MgIr2O6 (P42/mnm); optB86b-vdW; density of states within about 0.4 eV of the Fermi level 0.514 states/eV per atom
NbMnFeAl (F4̄3m, No. 216); TASK; magnetic moment 1.24 μB/atom
CrIr2Ru3 (Amm2); LDA (remark: doubtful: it includes the strain energy of another functional's geometry); energy of mixing from CrRu5 and CrIr5 in the Amm2 structure -64.65 meV/atom
In₃GaNAs₃ (P1, No. 1), lead-on-gallium substitution (Pb_{Ga}), 1-in-4 replacement; PBEsol; density of states within about 0.4 eV of the Fermi level 0.137 states/eV per atom
La₂AgGa₁₀ (C2/m, No. 12); HSE06; theoretical band gap 0.00 eV
Sc₃RuPt₂ (P4/mmm, No. 123), (110) slab, 9.3 Å slab; HSE06; work function 3.88 eV
Sr₂LaNbN₄ (Pmn2₁, No. 31), neutral vacancy on the niobium sublattice (V_{Nb}), calculated in a cell of 32 atoms; LDA (remark: doubtful: differences from other cells or methods may come from unequal k-meshes, smearings or other settings); largest spin moment on one atom 1.129 μB
HfRuPdGa (I-4m2); r2SCAN+rVV10; density of states within about 0.2 eV of the Fermi level 0.251 states/eV per atom; mean Fermi velocity 7.276 10⁵ m/s
In4GaAlSb6 (Pmm2); LDA (remark: doubtful); density of states within about 0.4 eV of the Fermi level 0.467 states/eV per atom
LaYZnAl (F-43m), Hf substituting for La, 1 in 8; SG4; density of states within about 0.4 eV of the Fermi level 0.738 states/eV per atom
CaRh2B2 (Fddd); HSE06; density of states within about 0.2 eV of the Fermi level 0.120 states/eV per atom
NbGa (I41/amd), (001) surface, 19.7 Å film; BLYP (remark: doubtful: it includes the strain energy of another functional's geometry); surface energy 1.67 J/m2